First-principles data

the reaction CH3OH* + O* → CH3O* + OH* on Ru(10-15) precovered with 8.9 O per nm², 1.35 nm² cell by rev-vdW-DF2 (remark: this method missed its lab check on clean surfaces' barriers; the layer rearranges into a higher form than its reference, and a lower one may exist; the search may have missed a lower arrangement of the layer; the top lies below the separated reactants or products) -> reverse activation barrier from the separately adsorbed products 0.23 eV, energy of the transition state less that on the clean surface, both relative to the gas 0.65 eV
elementary step TaI2* → TaI* + I* on the Al-terminated (110) surface of Al3Ta at a preadsorbed Al coverage of 17.2 nm⁻², 1.4 nm² of surface per periodic cell by rev-vdW-DF2 (remark: this method missed its lab check on clean surfaces' barriers; the surface itself rearranges; an adsorbed state may be short-lived; the products may have a lower form, or attract; the top lies below the separated reactants or products) -> reverse activation barrier from the separately adsorbed products -0.10 eV